Simulation summary

compound & space group & system & functional & remark & result \\
\hline
fluorinated (-111) surface of monoclinic HfO$_{2}$ with 18.3 F atoms per nm² & - & surface O atom (bonded to 3 Hf; 3.3 Å below the adsorbate-free surface's top heavy atom; one of 3 alike) beside intact adsorbed ZrCp(NMe2)3, coverage 0.76 per nm² & r²SCAN on r²SCAN+rVV10 geometries & the surface is metastable, as it has a lower form; partly dissociated, with a bond stretched by over 18%; a bond of the surface opens & net Bader charge of the oxygen atom in the ground state -1.29 e; O Bader charge (core-hole state, incl. hole charge) -0.78 e; spread of initial-state O 1s binding-energy shifts over like sites (maximum minus minimum) 0.34 eV \\
monoclinic ZrO$_{2}$ & P2$_{1}$/c, no. 14 & Ti-Ge pair (Ti$_\text{Zr}$–Ge$_\text{Zr}$), charge 0 & r2SCAN & - & QTAIM charge of a single O atom 3.1 Å away from the defect centre -1.32 e; QTAIM charge of a single O atom 3.4 Å away from the defect centre -1.29 e; O Bader charge averaged over 2 atoms of the type with the lower signed value among 2 types 3.8 Å from the defect center -1.32 e; O QTAIM charge (single atom, 3.8 Å from the defect centre, higher-valued of 2 site types there) -1.21 e; QTAIM charge of a single Zr atom 4.0 Å away from the defect centre 2.66 e; QTAIM charge of a single O atom 4.1 Å away from the defect centre -1.33 e \\